Simulation summary

ordered WS1.5Te0.5 in P3m1, -2% uniaxial strain along [11-20] | vdW-DF2 | calculated band gap: 0.2 eV
Ca2LiAsO in P4/mmm | MACE-MPA-0 (machine-learned potential) (remark: without LO-TO splitting) | top optical phonon: 445 cm⁻¹